Simulation summary

PtIrNiNb (Pmmm, no. 47) was studied in HISS, where its volume equals 14.0 Å³/atom.

Al3ZnHf3Si2 (P-62m, no. 189) was studied in DFT-PBEsol, where its theoretical electronic band gap equals 0.00 eV.

IrTi (Cmmm, no. 65) was studied in vdW-DF-C09, where its theoretical electronic band gap equals 0.00 eV. In the lab, IrTi (phase not stated) shows a band gap of 0 eV (a metal, no gap).

Within DFT-r2SCAN, Ag5Ba2AsSe5S (Cm, no. 8) is found to have a mean distance between the arsenic site and the 6 closest atoms of 2.832 Å.